According to PW6B95-D3(BJ)//ωB97X-D3(BJ), the gas-phase protolysis MnCp2 + HI → MnCpI + CpH (remark: the same calculation in ωB97M-V missed its lab check on activation energies; a ground state's spin is unsure) has an activation enthalpy at 298 K (from separated reactants, sextet path) of 10.6 kJ/mol.

At the r2SCAN-D4//ωB97X-D3(BJ) level, the gas-phase abstraction Co(Me-amd)2 + OH → Co(CH3NC(CH2)NCH3)(Me-amd) + H2O (Me-amd: N,N'-dimethylacetamidinate) (remark: the same calculation in ωB97M-V missed its lab check on activation energies) shows an activation enthalpy at 298 K (from separated reactants, quintet path) of -70.7 kJ/mol.

According to PW6B95-D3(BJ)//ωB97X-D3(BJ), the gas-phase abstraction reaction of Zn(C2H5)2 with NH2 to give Zn(C2H4)(C2H5) and NH3 (remark: the same calculation in ωB97M-V missed its lab check on activation energies) has an enthalpy of the doublet transition state relative to the separated reactants at 298 K of -32.6 kJ/mol.

At the PW6B95-D3(BJ)//ωB97X-D3(BJ) level, the gas-phase reaction SiH2IOH + H2O → SiH2(OH)2 + HI (remark: the same calculation in ωB97M-V missed its lab check on activation energies) shows a singlet TS enthalpy relative to isolated reactants (T = 298 K) of 43.1 kJ/mol.

According to r2SCAN-D4//ωB97X-D3(BJ), the bimolecular gas-phase exchange TaHI4 + SiH4 → TaH2I3 + SiH3I (remark: not checked against measurements) has a singlet TS enthalpy relative to isolated reactants (T = 298 K) of 83.1 kJ/mol.

According to ωB97M-V//ωB97X-D3(BJ), the gas-phase reaction In(CH3O)(CH3)2 + CH3OH → In(CH3O)2(CH3) + CH4 (remark: this method missed its lab check on activation energies) has a singlet TS enthalpy relative to isolated reactants (T = 298 K) of 52.1 kJ/mol.

According to CCSD(T)//ωB97X-D3(BJ), the bimolecular gas-phase exchange GeH3CH3 + Al(CH3)3 → GeH2(CH3)2 + AlH(CH3)2 (remark: not checked against measurements; its basis overbinds saddles with such heavy atoms, so the barrier is probably too low) has a singlet TS enthalpy relative to isolated reactants (T = 298 K) of 104.8 kJ/mol.

At the r2SCAN-D4//ωB97X-D3(BJ) level, the gas-phase ligand exchange MoO2(acac)2 + Al(CH3)3 → MoO2(acac)(CH3) + Al(acac)(CH3)2 (acac: acetylacetonate) (remark: not checked against measurements) shows a singlet TS enthalpy relative to isolated reactants (T = 298 K) of -18.5 kJ/mol.

At the ωB97M-V//ωB97X-D3(BJ) level, the gas-phase protolysis TaH3Cp2 + HCOOH → TaH2(HCOO)Cp2 + H2 (remark: this method missed its lab check on activation energies) shows a singlet TS enthalpy relative to isolated reactants (T = 298 K) of 92.5 kJ/mol.

According to PBE0-D3(BJ)//ωB97X-D3(BJ), the gas-phase ligand exchange Rh(C2H4)2(acac) + SiH2Cl2 → Rh(C2H4)2Cl + SiH2ClOC(CH3)(CHC(CH3)(O)) (acac: acetylacetonate) (remark: not checked against measurements; the saddle lies below the separated products) has a singlet TS enthalpy relative to isolated reactants (T = 298 K) of 58.4 kJ/mol.

According to CCSD(T)//ωB97X-D3(BJ), the reaction Ti(CH3)Cl3(g) + SiHCl3(g) → Ti(SiCl3)(CH3)Cl2(g) + HCl(g) (remark: not checked against measurements; its basis overbinds saddles with such heavy atoms, so the barrier is probably too low) has a singlet TS enthalpy relative to isolated reactants (T = 298 K) of 194.8 kJ/mol.

At the PW6B95-D3(BJ)//ωB97X-D3(BJ) level, the gas-phase protolysis Si(CH3)2(N(CH3)2)(OCH3) + CH3OH → Si(CH3)(N(CH3)2)(OCH3)2 + CH4 (remark: the same calculation in ωB97M-V missed its lab check on activation energies) shows a singlet TS enthalpy relative to isolated reactants (T = 298 K) of 162.9 kJ/mol.

According to ωB97M-V//ωB97X-D3(BJ) (ωB97X-V for some structures), the gas-phase protolysis MoH2(O)Cl2 + H2 → MoH3(O)Cl + HCl (remark: this method missed its lab check on activation energies) has a singlet TS enthalpy relative to isolated reactants (T = 298 K) of 132.9 kJ/mol.

At the CCSD(T)//ωB97X-D3(BJ) level, the bimolecular gas-phase exchange Al(CH3)2Cl + SiF4 → Al(CH3)ClF + SiF3CH3 (remark: not checked against measurements) shows a singlet TS enthalpy relative to isolated reactants (T = 298 K) of 48.0 kJ/mol.

At the PBE0-D3(BJ)//ωB97X-D3(BJ) level, the gas-phase reaction Ir(CH3O)2F4 + CH3OH → Ir(CH3O)3F3 + HF (remark: the same calculation in ωB97M-V missed its lab check on activation energies; strong spin-orbit coupling is left out) shows a H(TS) − H(separated reactants) at 298 K on the quartet path of 131.1 kJ/mol.

At the CCSD(T)//ωB97M-V level, the gas-phase reaction RhF3 + SiH4 → RhHF2 + SiH3F (remark: not checked against measurements; the program warned about an electronic state; a large T1 diagnostic; the reactants first form a complex; oxidative addition wasn't searched) shows a ΔH‡ (298 K), one step, relative to separated reactants of -54.5 kJ/mol.